When Al diffusion along the coincidence interface of Ir(111) with Ti-terminated TiN(111) (matched at 16:13 surface cells, rotated by 13.9°, TiN strained by 0.8% and 0.8%) is calculated with RPBE (remark: the same calculation in r2SCAN missed its lab check; an idealized interface; metastable, as the host can rebuild around the defect), the substitutional aluminum–iridium vacancy pair energy relative to the most stable aluminum state there is 1.11 eV.